Calculated properties

DFT-HSE06 predicts that RbSO2H [C2/m] has a calculated widest gap near the Fermi level of 4.676 eV and a calculated gap between filled and empty levels of 4.676 eV.
AM05 predicts that orthorhombic W2TaHfSi2(110) [#42] (8.7 Å slab) (remark: doubtful: it includes the strain energy of another functional's geometry) has a surface energy of 2.69 J/m2.
DFT-HSE06 gives a film, in (001) orientation, of ZnNaKSe2 (about 8 Å thick, orientation given in the ordered crystal's axes, with tellurium in place of the outermost selenium) a calculated band gap of 2.78 eV.
DFT-HSE06 predicts that a Ge dopant on a C site (Ge(C)) (next to 6 Ti) in trigonal GaTiHfC [#164] (on 1 of 8 sublattice sites) (remark: doubtful: it includes the strain energy of another functional's geometry) has a substitution energy of 3.05 eV.
DFT-PBEsol predicts that a film, in (110) orientation, of BiSnInMg (about 7 Å thick, orientation given in the ordered crystal's axes, with cadmium in place of the outermost indium) has a work function of 4.12 eV.
rev-vdW-DF2 gives trigonal Sn2GeBr6 [#162] an elastic constant C44 of 6.36 GPa, a Poisson's ratio (Hill average) of 0.299 and a hole mass (harmonic mean over directions) of 0.713 m_e.
PET-OMat-S+D3(BJ) (machine-learned potential) gives a neutral vacant As site (Va(As)) (next to 3 Al and 1 Ga) in trigonal Al3GaAs3Sb [#156] (vs. pure elements, 32 atoms/cell) a formation energy of 3.64 eV.
r2SCAN+SOC predicts that a Nb dopant on a vanadium site (Nb(V)) (next to 4 Pt and 10 V) in tetragonal PtV7 [#139] (on 1 of 28 sublattice sites) has a density of states within about 0.4 eV of the Fermi level of 0.859 states/eV per atom.
WC gives the (001) surface of LuVO3 [Pnma] (7.7 Å film) a work function of 3.28 eV.
DFT-HSE06 predicts that tetragonal CsBr2(110) [#139] (6.9 Å slab) has a surface energy of 0.07 J/m2.
DFT-PBEsol gives a neutral Au-on-Cu antisite (13-fold site) in Au4Cu3 [I4/mmm] (35-atom cell, Cu-rich) a formation energy of 0.19 eV.
SevenNet-0 (machine-learned potential) gives a neutral vacant Se site (Va(Se)) in orthorhombic Zn2Cd2S3Se [#38] (vs. pure elements, 32 atoms/cell) a formation energy of 2.47 eV.